First-principles data

| Crystal | Symmetry | Case | Functional | Remark | Average electron effective mass [mₑ] |
|---|---|---|---|---|---|
| AgInSnTe₄ | I-4, no. 82 | - | r²SCAN | - | 0.12 |
| C₆Cl₄S₆Ru₂ | C2/m, no. 12 | at 2 GPa | HSE | doubtful | 0.92 |
| ordered CdAl₁.₅Ga₀.₅Te₄ | C2, no. 5 | - | GGA-PBEsol | - | 0.40 |
| thiocarbamide | P2₁/c, no. 14 | at 4 GPa | HISS | - | 1.28 |
| CdSn₂O₂Cl₂ | C2/m, no. 12 | - | rev-vdW-DF2 | - | 0.49 |
| YGaN₂ | R-3m, no. 166 | - | LAK | - | 0.45 |
| AuBiO₂ | C2/m, no. 12 | - | GGA-PBEsol | - | 0.27 |
| CH₇N₇O₄ | Pc, no. 7 | -2% biaxial strain in the (001) plane | LDA | doubtful | 6.39 |
| P₂S₂Se | R-3m, no. 166 | - | SCAN | - | 0.16 |
| Cd₂InSbO₆ | R3, no. 146 | +2.25% uniaxial strain along [0001], other dimensions held | HSE | - | 0.20 |
| GaBN₂ | P3m1, no. 156 | -1% biaxial strain in the (0001) plane | GGA-PBEsol | - | 0.39 |
| CuGa₂AsS₂ | I-4m2, no. 119 | - | MVS | - | 0.20 |
| ordered In₀.₂₅Al₀.₇₅P₀.₇₅Sb₀.₂₅ | Pmm2, no. 25 | - | LDA | - | 0.30 |
| MgLi₂SiS₄ | I-42m, no. 121 | - | HSE | - | 0.51 |
| CdTiN₂ | I-42d, no. 122 | on the lattice of ZnTiN2 | HSE | - | 0.47 |
| ScTlTe₂O₈ | P-3m1, no. 164 | - | MS0 | doubtful | 0.93 |
| C₄H₅N₃O₂ | P1, no. 1 | - | HSE06+D3 | doubtful | 2.63 |
| C₂As₂F₁₂N₂Te₄ | P2₁/c, no. 14 | at 2 GPa | HSE06+D3(BJ) | - | 1.63 |
| ordered Cs₀.₂₅K₀.₂₅Na₀.₅MgBi | I4mm, no. 107 | - | mBJ | - | 0.15 |
| Mg₂HgSe₂Te | Cmc2₁, no. 36 | - | LAK | - | 0.20 |
| C4H12Cl2CoN20 | P4nc | at 8 GPa | GGA-PBEsol | - | 1.03 |
| BaO6Br2 | C2/c | - | r²SCAN | doubtful: two programs disagree under PBEsol | 1.50 |
| ordered Ba₀.₅Ca₀.₅Mg₂P₂ | Cmmm, no. 65 | - | r²SCAN | - | 0.31 |
| CdI2-type silicon(IV) sulfide | - | +2.25% shear strain between [0001] and [11-20] | HSE06+D3 | doubtful | 0.38 |
| Sr₂Al₂Te₅ | P-3m1, no. 164 | on the lattice of Ca2Al2Te5 | optB88-vdW | - | 0.15 |
| Na4ZnAs2 | R-3m | - | SOGGA | - | 0.15 |
| LiNbIrIn | F-43m, no. 216 | - | GGA-PBEsol | - | 0.32 |
| Cd₃BeS₂Te₂ | Pm, no. 6 | +1.5% biaxial strain in the (001) plane | HSE | - | 0.17 |
| KMgBiI₆ | P312, no. 149 | +1.5% biaxial strain in the (0001) plane, other dimensions held | GGA-PBEsol | - | 0.99 |
| ordered Mg₀.₄Zn₀.₆S₀.₄Se₀.₆ | Imm2, no. 44 | +2% biaxial strain in the (010) plane | vdW-DF2 | - | 0.16 |
| C2H9N4O4As | Cc | - | r2SCAN+rVV10 | doubtful | 2.74 |
| Ca₂HgO₃ | P-3m1, no. 164 | - | GGA-PBEsol | - | 0.35 |